Simulation summary

amorphous Dy0.7Ta0.3O1.54N0.17 on GaAs by dielectric-dependent PBE0 (remark: a learned potential made the glass; this method failed its lab check; 4f levels left out) -> computed insulator gap 5.295 eV